Computed values

alpha-cristobalite SiO₂ (101) surface carrying 4.9 × 10¹⁴ single silanols/cm², band of the skeletal bend at Mo bonded to three N and O (mixed with the skeletal bend at N bonded to two C and Mo; 2 modes per cell) at the reacting site before the step O-Mo(NMe2)3* → O-MoH(NMe2)2* + MeN=CH2 (earlier: Mo(NMe2)4 binds at O-H and loses NMe2 as HNMe2), 1.6 nm² supercell
functional: GGA-PBEsol
remark: such values missed their lab check in r2SCAN+rVV10; less sure, as it couples to atoms that were held
intensity-weighted mean harmonic frequency: 341 cm^-1

uncovered (110) face of molybdenum, band of the antisymmetric deformation of CH3 bonded to N (the higher in wavenumber of 2 such; 2 modes per cell) at the reacting site before the step NMe2* + H* → HNMe2 (earlier: HNMe2 dissociates at a bond to H), 1.1 nm² supercell
functional: rev-vdW-DF2
remark: such values missed their lab check in r2SCAN+rVV10
intensity-weighted mean harmonic frequency: 1431 cm^-1

α-GaN, arsenic-phosphorus pair (As_N–P_N), charge +1, C1 symmetry, local vibrational mode: the highest of 3, in a phonon gap
functional: HSE06 at r2SCAN's lattice
remark: its lab check passed, but had no case like this
harmonic frequency ω: 474 cm^-1

uncovered (0001) face of ruthenium, band of the C-H stretch of CH bonded to two C and O (one mode per cell) at the reacting site after the step AlMe2(OiPr) → AlMe(OiPr)* + Me*, 1.0 nm² supercell
functional: rev-vdW-DF2
remark: such values missed their lab check in r2SCAN+rVV10; the product may have lower forms
harmonic frequency ω: 2796 cm^-1

amorphous InGaZnO₄ surface carrying 6.9 × 10¹⁴ OH/cm², band of the antisymmetric C-H stretch of CH3 bonded to Si (the higher in wavenumber of 2 such; 3 modes per cell) at the reacting site after the step O-H* + O-SiMe2(NMe2)* → (O)2SiMe2* + HNMe2 (earlier: SiMe2(NMe2)2 binds at O-H and loses NMe2 as HNMe2), 1.2 nm² supercell
functional: GGA-PBEsol
remark: such values missed their lab check in r2SCAN+rVV10; one small patch, and a learned potential made the glass; the product may have lower forms
intensity-weighted mean harmonic frequency: 3040 cm^-1

H–Si(100)(2×1) with one Si–H bond per dimer atom, band of the umbrella of CH3 bonded to N (2 modes per cell) at the reacting site after the step Si-H* + Mo(NtBu)2(NMe2)2 → Si-Mo(NtBu)2(NMe2)* + HNMe2, 1.2 nm² supercell
functional: GGA-PBEsol
remark: the product may have lower forms
intensity-weighted mean harmonic frequency: 1357 cm^-1

θ-Al₂O₃ (#12), interstitial hydrogen (Hᵢ), charge -1, Cs symmetry, local vibrational mode: the 3rd highest of 3, a bend or wag of H across its bonds to Al and Al
functional: r²SCAN
harmonic frequency ω: 1246 cm^-1

polar orthorhombic HfO₂ (#29), nitrogen-silicon pair (N_O–Si_Hf), charge -1, at a 4-fold site of O, C1 symmetry, local vibrational mode: the 3rd highest of 3
functional: PBEsol at r2SCAN's lattice
remark: its lab check passed, but had no case like this; the structure may be metastable in r2SCAN; may lie within the host's longitudinal optical band
harmonic frequency ω: 770 cm^-1

AlN(10-10), with one NH2 on each top Al and one H on each top N, band of the N-H stretch of weakly hydrogen-bonded NH bonded to three Al (one mode per cell) at the reacting site before the step N-H* + N-Hf(NH2)3* → (N)2Hf(NH2)2* + NH3 (earlier: HfCl4 binds at N-H and loses Cl as HCl, then NH3 replaces the grafted group's Cl with NH2, releasing HCl (three times)), 0.9 nm² cell
functional: rev-vdW-DF2
harmonic frequency ω: 3280 cm^-1

(0001)-oriented β-Si₃N₄ with 6.0 NH₂ and 6.0 NH surface species per nm², band of the N-H stretch of hydrogen-bonded NH2 bonded to Hf and Si (one mode per cell) at the reacting site after the step N-HfCl2(NH2)* + NH3 → N-HfCl(NH2)2* + HCl (earlier: HfCl4 binds at N-H and loses Cl as HCl, then NH3 replaces the grafted group's Cl with NH2, releasing HCl), 1.5 nm² supercell
functional: GGA-PBEsol
remark: such values missed their lab check in r2SCAN+rVV10; the product may have lower forms
harmonic frequency ω: 2963 cm^-1

H–Ge(100)(2×1) with one Ge–H bond per dimer atom, gain peak (mostly the C-H stretch of CH3 bonded to N; the lower in wavenumber of 2 such) in the infrared difference spectrum (after less before, reacting groups only, field normal to the surface, 20 cm-1 line width) of the step Ge-H* + Hf(NEtMe)4 → Ge-NEtMe* + HfH(NEtMe)3, 1.3 nm² supercell
functional: r2SCAN+rVV10
remark: the product may have lower forms
harmonic frequency ω: 2930 cm^-1

4H-SiC (P63mc), Al on Si's site next to interstitial C, 4H polytype, charge +3, Cs symmetry, local vibrational mode: the 2nd highest of 7 found about its light atoms, mostly of atoms other than the defect's C and Al
functional: PBEsol at r2SCAN's lattice
remark: further local modes may be missing
harmonic frequency ω: 1059 cm^-1

zinc-blende InP, beryllium-oxygen pair (Be_In–O_P), charge 0, C3v symmetry, local vibrational mode: the 4th highest of 8, mostly of atoms other than the defect's Be and O
functional: r²SCAN
remark: may lie within the host's longitudinal optical band
harmonic frequency ω: 346 cm^-1

α-quartz GeO₂, phosphorus-yttrium pair (P_Ge–Y_Ge), charge 0, C1 symmetry, local vibrational mode: the 3rd highest of 9, mainly a stretch of O-P
functional: RPBE at r2SCAN's lattice
remark: its lab check passed, but had no case like this; may lie within the host's longitudinal optical band
harmonic frequency ω: 975 cm^-1